Simulation summary

La2Sc2Bi2P [I4/mmm], (100) surface, 12.1 Å film by r2SCAN meta-GGA => E$_{vac}$ − E$_F$ 3.15 eV
LaRhNiSi2 [P4/nmm] by r2SCAN meta-GGA => formation energy from the elements -0.98 eV/atom